Simulation summary

## hydroxylated m-HfO₂(1̄11) surface with terminal OH, bridging OH and H₂O coverages of 2.3, 2.3 and 2.3 nm⁻², C atom (in C8H25N4Sn; bonded to 3 H and N; C-N 1.47 Å; one of 2 alike) of reacted Sn(NMe2)4 (turned into C8H25N4Sn (with H from the slab, on Hf and O)), at a coverage of 0.76/nm²
PBEsol ΔSCF on r2SCAN+rVV10 geometries results
remark: its lab check passed, but had no case like this; other products may be lower
E_B(C 1s) (adsorbate-free surface E_vac = 0, calibrated to one experimental line): 290.72 eV

## 12.5% Ce-substituted polar orthorhombic ZrO₂ (Pca21) with layer-by-layer dopant filling of adjacent cation planes normal to a, unstrained Zr₂₈Ce₄O₆₄ supercell
HSE06 results
remark: not checked against measurements
lattice parameter a: 5.308 Å
b-axis lattice constant: 5.107 Å
unit-cell parameter c: 5.130 Å

## aqueous cleavage of the Si-N bond of Si(NHSiH₃)₂(OH)-NHSiH₃ (a cluster model of silicon nitride) by acetic acid, 3 additional explicit water molecules, 1 M etchant, associative mechanism
LC-ωPBE-D3(BJ)/SMD//B3LYP-D4 results
remark: this method missed its lab check; ωB97M-V's Si-N barriers are far below those from measured etch rates
Gibbs energy of activation at 25 °C taken as the largest increase from the reactants or any preceding minimum: 56.8 kJ/mol
log10 of the per-bond transition state theory rate in s⁻¹ at 25 °C in 1 M etchant: 2.8

## single Si adatom on α-quartz SiO2(0001) with 9.7 geminal silanols per nm²
HSE06//r2SCAN+rVV10 results
remark: the same calculation in r2SCAN+rVV10 missed its lab check on barriers; the adatom is only metastable, as it can react with the surface
adatom migration barrier for hopping in the most favourable direction: 0.553 eV

## the product complex of the gas-phase ligand exchange Cu(P(CH3)3)(acac) + AlCl3 → Cu(P(CH3)3)Cl + Al(acac)Cl2, singlet; acac: acetylacetonate
PW6B95-D3(BJ)//ωB97X-D3(BJ) results
remark: not checked against measurements
enthalpy change from the free reactants at 298 K: -239.8 kJ/mol

## the first transition state in the aqueous cleavage of the W-N bond of WO2(OH)-NHWO2OH (a cluster model of the oxidised surface of a nitride of W) by H2O2 (keeping its O-O bond), 3 further explicit waters, etchant at 1 mol/L, a path on which the metal first binds the new group; at this point: W-O forms
ωB97M-V/SMD//B3LYP-D4 results
W-N Wiberg bond order (bond to the leaving group): 0.43
IAO partial charge of the central W: 2.07 e
IAO charge on the leaving N: -0.93 e
Wiberg bond index (WBI) for the incipient W–O bond: 0.05

## reaction Al(C2H5)2(MeCp)* → Al(C2H5)2* + (MeCp)* on Al-terminated D023-ZrAl3(110)
harmonic transition-state theory on RPBE//rev-vdW-DF2 results
remark: a reactant or product has no intact minimum; the reactant is unbound in this method, so this means little
log10(k_f/s⁻¹) at 200 °C: 10.6
log10(k_f/s⁻¹) at 300 °C: 10.9
log10(k_f/s⁻¹) at 400 °C: 11.2

## freestanding (0001)-oriented film of wurtzite GaN (P63mc, 10 cation layers thick), 2×2 cell, adsorbates: OH⁻ (positive face) and H⁺ (negative face), coverage 3 per 35 Å² on each face
r2SCAN on r2SCAN+rVV10 geometries results
remark: not checked against measurements; sensitive to the arrangement of H
vacuum level of the positively polarized surface relative to the negatively polarized surface: 1.25 eV